First-principles data

Crystal  Space group  Case  Functional  Result
L11 PtCu  R-3m  Ge substituting for Pt, 1 in 16  SG4  electronic density of states near the Fermi level (within about 0.4 eV) 0.531 states/eV per atom
Y2AuIn8  P4/mmm  neutral In vacancy (site 1 of 3), 33-atom cell  r2SCAN+D3(BJ)-ATM  electronic density of states near the Fermi level (within about 0.4 eV) 0.371 states/eV per atom
Mg3Pd2Pt  P4/mmm  Li at the Pd position, x_Li = 25%  r2SCAN  electronic density of states near the Fermi level (within about 0.4 eV) 0.346 states/eV per atom
TaZrS4  P2/m  -  HISS  electronic density of states near the Fermi level (within about 0.4 eV) 0.291 states/eV per atom
Al3Ti2Zn  P6_3/mmc  neutral Zn-on-Ti antisite defect, 36-atom simulation cell  HSE06  electronic density of states near the Fermi level (within about 0.4 eV) 0.381 states/eV per atom
α-MoB2  P6/mmm  Zn substituting for Mo, 1 in 8  r2SCAN  electronic density of states near the Fermi level (within about 0.4 eV) 0.418 states/eV per atom
Bi9La2Sr  P4/mmm  Mg at the Bi position (site 2 of 4), 1 of 18 replaced  r2SCAN  electronic density of states near the Fermi level (within about 0.4 eV) 0.494 states/eV per atom
HfSe6Te2Zr3  P3m1  Bi at the Se position (site 2 of 6), 1 of 18 replaced  rVV10  electronic density of states near the Fermi level (within about 0.4 eV) 0.316 states/eV per atom
Al3CoCu2  P3m1  neutral missing Al atom (next to 9 Al and 3 Cu), 54-atom simulation cell  PBEsol  electronic density of states near the Fermi level (within about 0.4 eV) 0.489 states/eV per atom; spin polarization near the Fermi level -13.95 %; net spin magnetic moment per cell 4.94 μ_B; maximum spin magnetic moment on a single atom 0.625 μ_B
Hf4ZrS8Te2  P3m1  neutral Te vacancy (next to 3 Zr), 45-atom cell  rVV10  electronic density of states near the Fermi level (within about 0.4 eV) 0.316 states/eV per atom
SSb3Te4Y8  R-3m  -  HSE06  electronic density of states near the Fermi level (within about 0.4 eV) 0.359 states/eV per atom
Ca2P3Rh7Sc  I-4m2  -  TASK  electronic density of states near the Fermi level (within about 0.4 eV) 0.512 states/eV per atom